Computed values

1. TaNb₅Fe₂ in I4/mmm, No. 139: HSE06 DOS within ~0.2 eV of EF 0.768 states/eV per atom, spin polarization ratio near the Fermi energy 6.19 %, C11 152.9 GPa, C12 182.2 GPa, C13 146.0 GPa, C33 177.0 GPa
2. Al₄N₃P in P3m1, No. 156, 3 GPa: HSE06 mean atomic volume 12.2 Å³/atom
3. Mg₂H₂O₃ in P3̄m1, No. 164, under uniaxial strain of -3% in the [112̄0] direction: HSE06+D3 wavenumber of the lowest-lying optical phonon at the Brillouin zone centre (negative if imaginary) 149.7 cm^-1
4. CdGeBr₆ in R3̄, No. 148, at the lattice parameters of CdSiBr₆: r2SCAN (remark: without LO-TO splitting) highest Γ-point phonon frequency 203 cm^-1